Formula; System; Functional; Remark; ¹⁷O QCC (C_Q) [MHz]
low-density amorphous InGaZnO₄ (4.75 g/cm³); O atom (bonded to 1 In, 1 Ga and 2 Zn at 1.85 to 2.42 Å), quenched structure 6, no defects; LAK on r2SCAN geometries; "such values missed their lab check; a learned potential made the glass"; 2.29